Computed values

Calculations on an N dangling bond (backed by two Si) with added OH near the interface of Si4O5N2 on Si(001) (in the amorphous Si$_4$O$_5$N$_2$, 4.5 Å away from interface 2) with DFT (r2SCAN) (remark: one site in one model; shallow levels aren't counted; a lower structure may be missing) yield an equilibrium charge state for any Fermi level position in the Si gap of 0.00 e.
With TASK, we obtain for a Si vacancy plus 2 H atoms near the interface of HfSiO$_4$ on an Si(001) substrate (top interface HfSiO$_4$/Si(001), no. 1, 3.1 Å on the Si side) (remark: one site in one model; shallow levels aren't counted; includes a wider rearrangement of the stack) an equilibrium charge state for any Fermi level position in the Si gap of 0.00 e.
Calculations on an O vacancy with added 2 F near the interface of SiO2 on Si(001) (model 3) (z = 0.3 Å into Si, with z = 0 at interface 1) with TASK (remark: one site in one model; shallow levels aren't counted; includes a wider rearrangement of the stack) yield an equilibrium charge state for any Fermi level position in the Si gap of 0.00 e.
Calculations on an N vacancy near the interface of Si3N4 on Si(111) (4.5 Å into the amorphous Si3N4 from interface 1, at a site bonded to 3 Si) with TASK (remark: one site in one model; shallow levels aren't counted) yield an equilibrium charge state for any Fermi level position in the Si gap of -1 e.
Calculations on a Si vacancy near the interface of Al2O3 on Si(001) (0.2 Å into the Si from interface 1, the upper (001) face of Si against Al2O3, at a site bonded to 2 O + 2 Si) with DFT (r2SCAN) (remark: one site in one model; shallow levels aren't counted; includes a wider rearrangement of the stack; its rebonding leaves an atom further out short of a bond) yield an equilibrium charge state for any Fermi level position in the Si gap of 0.00 e.
With TASK, we obtain for an N dangling bond (backed by two Si) with Se in place of the N near the interface of Si2N2O on Si(001) (0.4 Å into the amorphous Si2N2O from interface 1) (remark: one site in one model; shallow levels aren't counted) an equilibrium charge state for any Fermi level position in the Si gap of 0.00 e.
With TASK, we obtain for the O interstitial near the interfaces of a Hf$_{0.5}$Zr$_{0.5}$O$_2$/SiO$_2$/Si(001) gate stack (lower Si(001)/SiO$_2$ interface 4, 0.1 Å into the Si, charge 0 bonded to 2 Si, charge -2 bonded to 2 Si) (remark: one site in one model; shallow levels aren't counted; the defect moves or rebonds away from this site) an equilibrium charge state for any Fermi level position in the Si gap of 0.00 e.
Calculations on N_Si + H near the HfO$_2$/Si(001) interface (top interface HfO$_2$/Si(001), no. 1, 1.8 Å on the Si side) with DFT (r2SCAN) (remark: one site in one model; shallow levels aren't counted; includes a wider rearrangement of the stack; its depth differs with its charge) yield an equilibrium charge state for any Fermi level position in the Si gap of 0.00 e.